r2SCAN+SOC predicts that negative charge carriers (e⁻) in Na3ScF6 (sodium hexafluoroscandate) (P21/c) (remark: The electrons are so heavy that they may hop rather than move in bands, which the calculation assumes) has a Seebeck coefficient at 900 K (doping 1e+18 per cm³) of -1055 μV/K, a Seebeck coefficient at 900 K (doping 1e+19 per cm³) of -861 μV/K, a Seebeck coefficient at 900 K (doping 1e+20 per cm³) of -663 μV/K and a Seebeck coefficient at 900 K (doping 1e+21 per cm³) of -466 μV/K.
HSE06+SOC predicts that negative charge carriers (e⁻) in ordered ZnGe0.5Si0.5N2 (I-4) has a Seebeck coefficient at 900 K (doping 1e+18 per cm³) of -474 μV/K, a Seebeck coefficient at 900 K (doping 1e+19 per cm³) of -280 μV/K and a Seebeck coefficient at 900 K (doping 1e+20 per cm³) of -112 μV/K.
r2SCAN meta-GGA gives BaZn3 (Pmmn) a phonon-limited resistivity at 300 K of 44.0 μΩ cm.
r2SCAN meta-GGA gives Sr3GeO5 (P4/ncc) (T = 300 K) a lattice thermal conductivity of 2.3 W/(m K), an isotopically pure lattice thermal conductivity of 2.3 W/(m K), a lattice thermal conductivity in 100 nm grains of 2.0 W/(m K), a lattice thermal diffusivity of 1.1 mm²/s, an isochoric heat capacity of 2.21 MJ/(m³ K) and a heat capacity weighted anharmonic linewidth percent of frequency of 3.5.
r2SCAN+rVV10 gives GeSi2Se6 (C2/c) (T = 600 K) a lattice thermal conductivity of 0.94 W/(m K), an isotopically pure lattice thermal conductivity of 0.95 W/(m K), a lattice thermal conductivity in 100 nm grains of 0.79 W/(m K), a lattice thermal diffusivity of 0.61 mm²/s, an isochoric heat capacity of 1.55 MJ/(m³ K) and a heat capacity weighted anharmonic linewidth percent of frequency of 3.6.
r2SCAN meta-GGA predicts that Ag2Sc2SnS6 (C2/m) (remark: without LO-TO splitting) has a highest zone-center phonon of 326 cm⁻¹.
r2SCAN meta-GGA predicts that Na2Zn(OH)4 (P21/c) has a mean phonon frequency (Na) of 192 cm-1, a mean phonon frequency (Zn) of 177 cm-1, a mean phonon frequency (O) of 362 cm-1 and a mean phonon frequency (H) of 1662 cm-1.
HSE06 hybrid DFT predicts that TlFe2S3 (P21/m) has an electronic permittivity of 6.95, a refractive index of 2.64, a birefringence of 0.534, a reflectance below the gap of 0.203 and an electronic polarisability of 22.0 Å³ per formula unit.
r2SCAN meta-GGA predicts that Mg2ZnO3 (Cmc21) has a highest polar longitudinal frequency of 692 cm-1.
r2SCAN+rVV10 and r2SCAN predicts that MgSnSb2 (I-42d) has an electron Frohlich coupling of 0.071, an electron polaron binding of 1.8 meV, an electron polaron mass of 0.078 m_e, a hole Frohlich coupling of 0.129, a hole polaron binding of 3.3 meV and a mean longitudinal polar phonon of 25 meV.
r2SCAN meta-GGA gives Y2Bi2O7 (Cm) a nearest neighbours (Bi–O) of 2.05 Å and a nearest neighbours (Y–O) of 2.20 Å.
HSE06+SOC predicts that negative charge carriers (e⁻) in olivine-type LiScSiO4 has a Seebeck coefficient at 900 K (doping 1e+18 per cm³) of -794 μV/K, a Seebeck coefficient at 900 K (doping 1e+19 per cm³) of -596 μV/K, a Seebeck coefficient at 900 K (doping 1e+20 per cm³) of -400 μV/K and a Seebeck coefficient at 900 K (doping 1e+21 per cm³) of -216 μV/K.
r2SCAN meta-GGA gives Sc3SiSe2 (C2/c) (remark: without LO-TO splitting) a highest zone-center phonon of 351 cm⁻¹.
HSE06+SOC predicts that negative charge carriers (e⁻) in KVO2(SeO4)·3H2O (P21) has a highest power factor over relaxation time (300 K) of 16 ×10¹⁰ W/(m K² s), a highest power factor over relaxation time (600 K) of 24 ×10¹⁰ W/(m K² s) and a highest power factor over relaxation time (900 K) of 26 ×10¹⁰ W/(m K² s).
r2SCAN+U gives SrVSiO5 (C2/c) a nearest neighbours (Si–O) of 1.64 Å, a nearest neighbours (V–O) of 1.81 Å and a nearest neighbours (Sr–O) of 2.48 Å.
r2SCAN meta-GGA predicts that MgSc2SnO6 (R3) (T = 300 K) has a lattice thermal conductivity (a) of 11 W/(m K), a lattice thermal conductivity (b) of 11 W/(m K) and a lattice thermal conductivity (c) of 11 W/(m K).
r2SCAN+rVV10 gives hexagonal barium dibromide (P-62m) (T = 300 K) a lattice thermal conductivity (a) of 0.54 W/(m K), a lattice thermal conductivity (b) of 0.54 W/(m K) and a lattice thermal conductivity (c) of 0.71 W/(m K).
r2SCAN and HSE06 gives Ca5CuO6 (C2/m) a highest polar longitudinal frequency of 610 cm-1.
r2SCAN+SOC gives Cu3TaSe2S2 (Cmm2) a undoped carriers of each sign (900 K) of 3.1e+15 per cm³.
r2SCAN+U and HSE06 predicts that Y3MnO7 (C2221) has a strongest infrared line of 425 cm-1, a strongest infrared line's intensity of 1637 km/mol, a total infrared intensity of 10280 km/mol and a highest polar longitudinal frequency of 706 cm-1.
r2SCAN meta-GGA gives HfVGe (I4/mmm) a vibrational free energy (50 K) of 35 meV/atom, a vibrational free energy (100 K) of 32 meV/atom, a vibrational free energy (200 K) of 16 meV/atom, a vibrational free energy (298 K) of -11 meV/atom, a vibrational free energy (600 K) of -134 meV/atom and a vibrational free energy (1000 K) of -357 meV/atom.
r2SCAN+rVV10 and r2SCAN gives Hg3AsSe4I (P63mc) a largest shear thickness coupling k2 of 1.0 %, a largest clamped film e31f of 0.14 C/m² and a largest harvesting figure of 0.19 GPa.
r2SCAN meta-GGA gives Ca4BiAsO (I4mm) a highest phonon frequency of 437 cm-1, a highest longitudinal phonon frequency at gamma of 405 cm-1, a mean phonon frequency of 178 cm-1, a Debye temperature of the mean phonon frequency of 342 K, a widest phonon gap of 10 cm-1 and a zero point energy of 33.1 meV/atom.
r2SCAN meta-GGA gives Mg2Si2As3P (C2) an electronic permittivity of 8.46, an ionic permittivity of 2.21, a refractive index of 2.91, a birefringence of 0.070, a reflectance below the gap of 0.238 and an electronic polarisability of 30.9 Å³ per formula unit.
r2SCAN+rVV10 predicts that β-indium(III) iodate has a rms displacement along one axis at 298 K (In) of 0.099 Å, a rms displacement along one axis at 298 K (I) of 0.109 Å and a rms displacement along one axis at 298 K (O) of 0.131 Å.
r2SCAN+rVV10 gives BaSrAgSb (F-43m) (T = 300 K) a frequency below which heat is carried in 100 nm grains (50%) of 55 cm-1 and a frequency below which heat is carried in 100 nm grains (90%) of 96 cm-1.
r2SCAN+SOC gives ordered Cd0.5Zn0.5Te0.5Se0.5 (I212121) (remark: The undoped crystal's own electrons and holes change the coefficient by 10 μV/K or more up to 10¹⁸ per cm³ at 900 K, and the second set's often at heavier doping and lower temperature too. Those values hang on the gap, and on giving electrons and holes the same relaxation time. r2SCAN usually makes a gap too narrow. HSE06 gives these bands a gap of 1.41 eV) a undoped Seebeck coefficient (a, 600 K) of -573 μV/K, a undoped Seebeck coefficient (a, 900 K) of -378 μV/K, a undoped Seebeck coefficient (b, 600 K) of -569 μV/K, a undoped Seebeck coefficient (b, 900 K) of -378 μV/K, a undoped Seebeck coefficient (c, 600 K) of -623 μV/K and a undoped Seebeck coefficient (c, 900 K) of -415 μV/K.
r2SCAN meta-GGA predicts that C14 FeBe2 has a highest mode slope of 6.6 cm-1/GPa, a highest mode Gruneisen parameter of 1.15, a least Gruneisen parameter of modes from 50 cm-1 of 0.89 and a bulk modulus of 154 GPa.
r2SCAN+SOC predicts that HfS3 (Cmcm) (remark: The undoped crystal's own electrons and holes change the coefficient by 10 μV/K or more up to 10¹⁸ per cm³ at 900 K, and the second set's often at heavier doping and lower temperature too. Those values hang on the gap, and on giving electrons and holes the same relaxation time. r2SCAN usually makes a gap too narrow. HSE06 gives these bands a gap of 1.79 eV) has a undoped conductivity over relaxation time (600 K) of 3.3e-05 ×10¹⁸ per Ω m s and a undoped conductivity over relaxation time (900 K) of 0.0039 ×10¹⁸ per Ω m s.
r2SCAN+U gives MnVSbO6 (Pbcn) an isochoric specific heat at 298 K of 0.505 J/(g K).
Experimentally, Co3(BO3)2 (Pnnm) has a refractive index of 1.84 (at 589 nm, least principal value). r2SCAN+U and HSE06 gives Co3(BO3)2 (cobalt(II) orthoborate) (Pnnm) an electronic permittivity of 3.52, an ionic permittivity of 4.99, a refractive index of 1.88, a birefringence of 0.057, a reflectance below the gap of 0.093 and an electronic polarisability of 11.4 Å³ per formula unit.
Measurements on VN (cubic (A1), Fm-3m) find a resistivity of 86 μΩ cm. Measurements on VN (fcc, Fm-3m) find a resistivity of 85 μΩ cm. r2SCAN meta-GGA gives WC-type vanadium mononitride a resistivity at 300 K (a) of 19 μΩ cm and a resistivity at 300 K (c) of 21 μΩ cm.